DFT results

TaMoGaB3 in Cmcm by r²SCAN => magnetic moment per atom 0.0 μB/atom
VCr2 in I4/mmm by r²SCAN => largest site-resolved magnetic moment 1.97 μB, μ_0M_s 0.00 T, absolute spin polarisation at the Fermi level 0.00 %, energy of the lowest non-ferromagnetic order relative to the ferromagnetic state -51 meV per magnetic atom
CuTi11O24 in Immm by r²SCAN+U => D_calc 4.31 g/cm3, formation energy with respect to competing phases 48 meV atom⁻¹, electronic density of states at the Fermi level N(EF) 0.15 per eV per atom
La2BeAl2O7(301) slab in P-421m by r²SCAN => surface energy 1.4 J m⁻²
K2HfO3 in P63/mcm by an optimally tuned hybrid with spin-orbit coupling => calculated energy band gap 6.9 eV
CsAlSi in P4/nmm by r²SCAN => volume 29 Å³ per atom
double perovskite Sr2NdTaO6 by r²SCAN => bulk modulus B0 141 GPa
Y4V3SiO16 in Cm by r²SCAN+U => formation enthalpy -3.2 eV atom⁻¹
Gd2MgThO6 in Cmc21 by r²SCAN => volume 14 Å³ per atom
TlCa2Mo2ReO12 in I41/a by r²SCAN => Wulff shape elongation 1, Wulff shape flatness 1.56, area fraction of the dominant facet family in the Wulff shape 39 %, mean surface energy of the equilibrium morphology 0.34 J m⁻², energy of formation of a 5 nm nanocrystal -2.310 eV atom⁻¹, sphericity Ψ of the equilibrium particle shape 0.90
SrAl4O7 in C2/c by r²SCAN => modulus of elasticity in shear 53 GPa, modulus of elasticity 137 GPa
Ca2HfO4 in Pbca by r²SCAN => bulk modulus B0 137 GPa
AgHg2InS4 in I-42m, neutral vacant silver site, Ag-rich conditions by r²SCAN+rVV10 => defect formation enthalpy ΔHf 1.0 eV
ScGa(BO3)2 in R-3 by HSE => calculated energy band gap 6.5 eV
Ti2Ta5W2Hg2B16 in R-3m by r²SCAN => volume 10 Å³ per atom
Ti2Ta3W2N8(0001) slab in P-6m2 by r²SCAN => work function 6.9 eV
NaNb3Bi2 in P4/mmm by r²SCAN => D_calc 8.77 g/cm3, formation energy with respect to competing phases -13 meV atom⁻¹, E_coh 4.33 eV atom⁻¹, electronic density of states at the Fermi level N(EF) 0.49 per eV per atom
MgZn3Te4 in P-43m, (211) surface by r²SCAN => surface energy 0.5 J m⁻²
Sr2IrGa3(0001) slab in P-6m2 by RPBE => ΔE_C (RPBE) 3.12 eV
Ir2Zn2Al in I4/mmm by r²SCAN => modulus of elasticity in shear 103 GPa, modulus of elasticity 264 GPa
Ba9Bi2Te6(010) slab in P21/c by r²SCAN+rVV10 (remark: may be polar) => surface energy 0.6 J m⁻²
ScCrO4Cl in P-1 by r²SCAN => volume 14 Å³ per atom
NiAl2GeO6 in R3 by r²SCAN+U (remark: the magnetic order is undecided) => largest site-resolved magnetic moment 1.68 μB, μ_0M_s 0.26 T, energy of the lowest non-ferromagnetic order relative to the ferromagnetic state -0.2 meV per magnetic atom
AgCdAsS3(201) slab in P4322 by r²SCAN (remark: perhaps lowered by a distortion) => surface energy 0.3 J m⁻²
Rh2Pt6P3 in I41md by r²SCAN => bulk modulus B0 232 GPa
GaAlB2O6 in C2/c by HSE => calculated energy band gap 6.1 eV
PbCd7Cl12F6 in P312 by HSE06+D3 => volume 21 Å³ per atom
BaOs2B2 in Fddd by r²SCAN => calculated energy band gap 0.0 eV
TiTa4N5(01-12) slab in R-3m by r²SCAN => surface energy 2.8 J m⁻²
schuetteite (Hg3O2(SO4)) in P31 by r²SCAN+rVV10 => formation enthalpy -0.9 eV atom⁻¹ [lab value: Hg3O2(SO4) (schuetteite, P3121): formation enthalpy = -932.4 kJ/mol (298.15 K)]
Pd4Sb(121) slab in I4/m by the study of adsorption in HSE06+D4 (starting from r²SCAN's structures) => energy change on hydrogen adsorption using the HSE06 hybrid functional with Grimme's D4 dispersion -0.78 eV, energy change on sulfur adsorption using the HSE06 hybrid functional with Grimme's D4 dispersion -1.41 eV, HSE06-D4 adsorption energy of H relative to that of S 0.62 eV
Cd3V2O8 in P4332 by r²SCAN+U => D_calc 5.46 g/cm3, formation energy with respect to competing phases 6 meV atom⁻¹